Computed values

ordered Cd0.2Hg0.8Se0.6Te0.4 [Cm, no. 8] | BEEF-vdW | formation energy from the elements -0.15 eV atom⁻¹
MgSr [Pm-3m] | MACE-MPA-0 (machine-learned potential) | atomic volume 36.7 Å3/atom
Lu2Ge2O5 [P-3m1] | SCAN0 | optical absorption threshold at 10 per micron 2.756 eV | R at 589 nm 20.06 % | n at 589 nm 2.622 | optical extinction coefficient at a wavelength of 589 nm 0.000 | n at 193 nm 2.966 | optical extinction coefficient at a wavelength of 193 nm 1.341
Y2Fe3CoGe4 [C222, no. 21] | DFT (r2SCAN) (remark: doubtful: it includes the strain energy of another functional's geometry) | formation energy from the elements -0.40 eV atom⁻¹
C15H15N3O2 [P-1], at 1 GPa | vdW-DF2 | orientationally averaged effective hole mass (harmonic average) 2.533 m_e
CrMoPt6 [P-6m2, no. 187] | MACE-MPA-0 (machine-learned potential) | formation energy from the elements -0.22 eV atom⁻¹
InFeIr2 [Fm-3m, no. 225] | PET-OMat-S (machine-learned potential) (remark: without LO-TO splitting) | top zone-centre optical mode 196 cm^-1
Cu3AsSe4 [I-42m, no. 121], shear strain of +1.8% between the [100] and [001] directions | DFT (r2SCAN) | nearest-neighbor distance averaged over all atoms 2.390 Å | shortest center-to-vertex distance in the Cu coordination polyhedron 2.378 Å | maximum first-shell Cu–neighbour separation r_max 2.409 Å
Ti4Co2CuIn4 [P2/m, no. 10] | SevenNet-l3i5 (machine-learned potential) | min. optical phonon freq. at Γ (imag. as negative) 50.03 cm^-1
Ag8CuSn3 [P3m1], at 0.5 GPa | OFR2 (remark: doubtful) | D(E) averaged from about 0.4 eV below to about 0.4 eV above E_F 0.359 states/eV per atom
LiCd2GaSe4 [I-4, no. 82] | revM06 | computed bandgap energy 3.68 eV
VMn2Ge [P4/mmm], -2.4% biaxial strain in the (100) plane | OFR2 | atomic volume 11.3 Å3/atom
Li2BeSiTe4 [Ama2, no. 40] | DFT-PBEsol | crystal density 4.310 g/cm3 | nearest-neighbor distance averaged over all atoms 2.475 Å | unit-cell edge length a 8.466 Å | cell parameter along the b axis 8.749 Å | lattice parameter c 11.68 Å
B2AsBi [R3m], on the lattice of B2AsSb | DFT-PBEsol | D(E) averaged from about 0.2 eV below to about 0.2 eV above E_F 0.048 states/eV per atom | polycrystalline shear modulus in the Voigt-Reuss-Hill approximation 87.38 GPa | E_VRH 216.7 GPa | C11 260.6 GPa | C12 83.14 GPa | C13 63.73 GPa
Hg2BeSeTe2 [P3m1, no. 156] | TASK | computed bandgap energy 0.62 eV
ordered Hf0.5Ti0.5GeO4 [I-4, no. 82], ε_biax = +0.8% in the (001) plane | hybrid DFT (HSE06) | computed direct gap E_g,dir 4.259 eV | median optical transition energy 9.501 eV